Calculated properties

| Formula | Space group | Functional | Volumetric mass density [g cm⁻³] | E_hull (compound itself excluded from the hull) [meV/atom] | Cohesive energy [eV/atom] | Electronic DOS g(E_F) [per eV per atom] |
|---|---|---|---|---|---|---|
| ScMg2Ni | Pmmm | r2SCAN meta-GGA | 3.24 | 1 | 3.26 | 0.47 |
| CsBa7Ir12O36(O2) | P1 | r2SCAN meta-GGA | 7.81 | 15 | 5.09 | 0.30 |